{"compound": "amorphous Ga-Zn oxide (Ga:Zn = 1:5)", "system": "O atom (of a hydroxyl; neighbours Zn at 2.00 Å (which has 4 O), Zn at 2.11 Å (4 O), Zn at 2.14 Å (4 O); H at 0.972 Å; 0.97 Å from the defect) at interstitial H (charge +1; as a hydroxyl; nearest metals Zn at 2.4 Å, Zn at 2.5 Å, Zn at 2.5 Å, Zn at 2.6 Å and Zn at 2.6 Å)", "method": "r²SCAN", "remark": "not checked against measurements; a learned potential made the glass; without the cell's charged background, about 0.2 eV higher per unit of positive charge; with the core hole its sign may differ", "initial-state contribution to the O 1s binding energy shift from the average over O atoms in the defect-free film [eV]": 0.85, "initial-state O 1s core-level binding energy shift relative to the same atom in the defect-free structure [eV]": 1.09}
{"compound": "Sn-doped GaAs (F-43m, 6.25% of Ga sites substituted, 1.4×10²¹ cm⁻³)", "system": "without spin-orbit coupling, periodic arrangement of neutral dopant atoms, undoped bulk r2SCAN cell dimensions", "method": "HSE06 on r2SCAN geometries", "remark": "this method missed its lab check; the sampled k-points may miss some valleys", "shift of the absorption edge to higher energy in the dopant-free host with the same number of extra electrons in jellium [eV]": 0.875, "optical mass of the pristine host at the same free-electron density with compensating jellium [m_e]": 0.233, "bare free-carrier plasmon energy of the impurity-free host with the same number of added electrons in jellium [eV]": 2.85}